Simulation summary

Q: What does r2SCAN+rVV10 give for the band of the bend of OH bonded to three Zn (mixed with the bend of OH bonded to Mo and Zn; Mo-O stretch of OH bonded to Mo and Zn; the lower in wavenumber of 2 such; one mode per cell) at the reacting site after the step O-H* + MoO2Cl2 → O-MoO2Cl* + HCl on hydroxylated wurtzite ZnO(0001) slab carrying 5.6 bridging OH groups per square nanometer (cell area 1.1 nm²) (remark: such values missed their lab check in r2SCAN+rVV10; the slab has an unscreened polarization field; the product may have lower forms)?
A: The harmonic wavenumber is 502 cm-1.

Task: estimate the r2SCAN on HSE06 geometries result for a substitutional vanadium impurity at the Si site paired with a substitutional Mg impurity at the Si site in 4H-SiC (4H polytype, charge -2, spin 1/2, on the quasi-cubic site of Si and the quasi-cubic site of Si, about C1 symmetry, nucleus: Si with 4 C at 1.85 to 1.89 Å, 3.1 Å from the atom with the most spin).
Answer: net spin on the atom (in its Voronoi cell) 0.009 electrons

Task: estimate the DD-PBE0 on HSE06 geometries result for Al on Hf's site next to W on Hf's site in monoclinic HfO2 in P21/c (charge -2, spin 3/2, about C1 symmetry, nucleus: Hf with 7 O at 2.03 to 2.27 Å, 3.12 Å from the atom with the most spin).
Answer: net spin on the atom (in its Voronoi cell) 0.009 electrons

Task: estimate the PBEsol result for the band of the symmetric Hf-C stretch of CH bonded to two C and Hf (one mode per cell) at the reacting site after the step HfCp(NMe2)3 → Hf(C5H5)(NMe2)2* + NMe2* on pristine Si(100) in the p(2×2) asymmetric-dimer structure (cell area 1.2 nm²) (remark: not checked against measurements; the product may have lower forms; rough, from few k-points).
Answer: infrared intensity (per cell, summed over both in-plane directions) 2.1 km/mol

Task: estimate the rev-vdW-DF2 result for AlH(CH3)2 adsorbed on Al/Sc-terminated Al3Sc(111) precovered with 5.2 I per nm² (1.16 nm² cell) (remark: this method missed its lab check on clean surfaces; an adsorbed state may be short-lived).
Answer: adsorption energy (negative if bound) -1.17 eV

Q: What does r2SCAN on HSE06 geometries give for a Ta–La defect pair (Ta_{Hf}–La_{Zr}) in HfZrO4 (hafnium zirconium oxide) in #7 (polar orthorhombic polymorph, (001) planes occupied alternately by hafnium and zirconium, defect with net charge -1, electron spin 1/2 and symmetry close to C1)?
A: The net spin on all the Hf atoms is 0.02 electrons, the net spin on all the La atoms is 0.00 electrons, the net spin on all the O atoms is 0.23 electrons, the net spin on all the Ta atoms is 0.64 electrons and the net spin on all the Zr atoms is 0.11 electrons.

Q: What does rev-vdW-DF2 give for the band of the twist of NH2 bonded to Hf and Si (mixed with the rock of NH2 bonded to Hf and Si; the 3rd highest in wavenumber of 3 such; one mode per cell) at the reacting site after the step N-H* + HfBr4 → N-HfBr3* + HBr on β-Si3N4(0001) with NH2 and NH coverages of 6.0 and 6.0 nm⁻² (cell area 1.5 nm²) (remark: such values missed their lab check in r2SCAN+rVV10; the product may have lower forms; less sure, as it couples to atoms that were held)?
A: The harmonic wavenumber is 683 cm-1.

Task: estimate the r2SCAN+rVV10 result for Si0.5Ge0.5(100)-(2×1), with one H on each dimer atom, after adsorbing 2.4 HCl per nm² (1.23 nm² cell) (remark: a rebuilt layer, which a real surface needn't reach; from a provisional projection; one random arrangement of the alloy).
Answer: mean ICOHP of the intact back bonds to Ge, Si before the modification (surface Ge bonded to 1 H of the added atoms) -5.30 eV and mean ICOHP of the intact back bonds to Ge, Si after the modification (surface Ge bonded to 1 H of the added atoms) -5.44 eV

Q: What does RPBE//rev-vdW-DF2 give for CH2CHCHCH2 on the (100) surface of iridium (remark: the same calculation in rev-vdW-DF2 missed its lab check)?
A: The adsorption energy (negative if bound) is -1.73 eV and the formation energy (against CH4(g) and H2(g)) is 3.34 eV.

Q: What does r2SCAN give for an O atom (bonded to 3 In and 2 Zn at 2.15 to 2.53 Å) in amorphous oxide of In and Zn in the atomic ratio 1:2 (quenched, defect-free, sample ID 7) (remark: such values missed their lab check; a learned potential made the glass)?
A: The quadrupole coupling C_Q of ¹⁷O is -1.62 MHz and the field-gradient asymmetry η is 0.70.

Q: What does r2SCAN give for interstitial Cd (Cd_{i}) diffusion in MoC (molybdenum carbide) in #187 (remark: not checked against measurements)?
A: The migration barrier (within the (001) plane) is 1.77 eV, the upper bound on the migration barrier (in all three dimensions) is 3.44 eV, the solution energy at the highest saddle (against bulk Cd) is 14.07 eV, the energy of the true interstitial above the lowest form, where it takes a host atom's site is 1.48 eV and the migration barrier as a true interstitial, never resting on a host atom's site is 3.13 eV.

Q: What does PBE0-D3(BJ)/SMD//B3LYP-D4 give for the wet-etch step in which HCl in water breaks the Al-As bond of the AlAs cluster model AlCl2(H2O)-AsH2 (3 additional explicit water molecules, 1 M preassociated etchant, incoming ligand binds to the metal first) (remark: this method missed its lab check; the change with temperature is unreliable; the metal has fewer neighbors than in many solids, so may react far more easily than its film; the metal may hold too few waters; ωB97M-V's barriers on metals are below measured ones)?
A: The log10 of the Eyring rate per bond in s⁻¹ (80 °C, 1 mol/L of preassociated etchant) is 6.0.